DFT results

We ran rev-vdW-DF2 on ordered W0.5Mo0.5Si2 (C2/m, no. 12) (remark: doubtful: the average over energy may be far from the value at the Fermi level itself, and can even change the other way) and found that its density of states within about 0.2 eV of the Fermi level is 0.085 states/eV per atom.

We ran revPBE on ZrHfCN (P4/mmm, no. 123) and found that its density of states within about 0.2 eV of the Fermi level is 0.231 states/eV per atom and its mean Fermi velocity is 8.579 10⁵ m/s.

When AgCu (P3m1, no. 156) (-2.25% (11-20) biaxial strain) is calculated with GGA-PBEsol, the density of states within about 0.2 eV of the Fermi level is 0.284 states/eV per atom, the mean Fermi velocity is 11.01 10⁵ m/s and the mean in-plane stress, positive in tension is -3.657 GPa.

When a sheet of PdBr2 is calculated with GGA-PBE, the density of states within about 0.2 eV of the Fermi level is 2.389 states/eV per atom.

When NbTiSi2 (Cmmm) is calculated with GGA-PBEsol, the density of states within about 0.2 eV of the Fermi level is 0.552 states/eV per atom.

When NbRuRhCo (Pmmm) (+3% biaxial strain in the (001) plane) is calculated with LDA, the density of states within about 0.2 eV of the Fermi level is 0.978 states/eV per atom and the mean Fermi velocity is 3.765 10⁵ m/s.

We ran GGA-PBEsol on Ti4GaC2Bi (P-6m2) and found that its density of states within about 0.2 eV of the Fermi level is 0.475 states/eV per atom.

We ran r²SCAN on HfZrNbN3 (I4mm, no. 107) (+1.6% (001) biaxial strain) and found that its density of states within about 0.2 eV of the Fermi level is 0.353 states/eV per atom.

We ran GGA-PBE on a 2D form of SnSTe (+0.5% in-plane biaxial strain) (remark: doubtful) and found that its density of states within about 0.2 eV of the Fermi level is 0.237 states/eV per atom.

We ran GGA-PBEsol on TaN (P6_3/mmc, no. 194) (cell parameters taken from ZrN) and found that its density of states within about 0.2 eV of the Fermi level is 0.282 states/eV per atom.

We ran r2SCAN+rVV10 on HfZr4C2N3 (R-3m, no. 166) (under uniaxial strain of +1.2% in the [0001] direction) and found that its density of states within about 0.2 eV of the Fermi level is 0.238 states/eV per atom.

We ran rVV10 on TiAl3N4 (P-43m, no. 215) and found that its density of states within about 0.2 eV of the Fermi level is 0.520 states/eV per atom and its largest spin moment on one atom is 0.481 μB.

We ran LAK on CuAl3 (R-3m, no. 166) (remark: doubtful) and found that its density of states within about 0.2 eV of the Fermi level is 0.398 states/eV per atom and its mean Fermi velocity is 9.432 10⁵ m/s.

When ordered TiSi0.5Ge0.5 (Pmmm, no. 47) is calculated with r²SCAN, the density of states within about 0.2 eV of the Fermi level is 0.533 states/eV per atom.

When Co2Cu2AlGaAs2 (Pm, no. 6) (+2.4% (100) biaxial strain) is calculated with r²SCAN, the density of states within about 0.2 eV of the Fermi level is 0.400 states/eV per atom.

When rock-salt NbC (Fm-3m) is calculated with optB86b-vdW, the density of states within about 0.2 eV of the Fermi level is 0.370 states/eV per atom and the mean Fermi velocity is 8.027 10⁵ m/s.

We ran revPBE on Pt3IrAl4 (R3) (-2% uniaxial strain along [0001]) and found that its density of states within about 0.2 eV of the Fermi level is 0.428 states/eV per atom.

When beta′-AuZn (at a pressure of 15 GPa) is calculated with LDA, the density of states within about 0.2 eV of the Fermi level is 0.217 states/eV per atom and the mean Fermi velocity is 15.56 10⁵ m/s.

When V (Im-3m, no. 229) (+0.5% (110) biaxial strain) is calculated with GGA-PBE, the density of states within about 0.2 eV of the Fermi level is 1.709 states/eV per atom, the mean Fermi velocity is 4.072 10⁵ m/s, the energy relative to the unstrained cell is 0.401 meV/atom and the mean in-plane stress, positive in tension is 0.751 GPa.

We ran PBE+D3(BJ) on mitrofanovite Pt3Te4 (R-3m) and found that its density of states within about 0.2 eV of the Fermi level is 0.324 states/eV per atom.

When PdNiSi2 (Pmn21) (+2.4% uniaxial strain along [010], other dimensions held) is calculated with GGA-PBEsol, the density of states within about 0.2 eV of the Fermi level is 0.261 states/eV per atom, the energy relative to the unstrained cell is 6.459 meV/atom and the uniaxial stress, positive in tension is 6.199 GPa.

We ran LDA (VWN) on ordered RuGe0.5Si0.5 (P4/mmm, no. 123) (at a pressure of 8 GPa) and found that its density of states within about 0.2 eV of the Fermi level is 0.151 states/eV per atom and its mean Fermi velocity is 8.575 10⁵ m/s.

We ran GGA-PBE on HfZr3Si3Ge (Pm, no. 6) and found that its density of states within about 0.2 eV of the Fermi level is 0.259 states/eV per atom.

When LiCuH2 (P4/mmm) is calculated with LAK, the density of states within about 0.2 eV of the Fermi level is 0.122 states/eV per atom.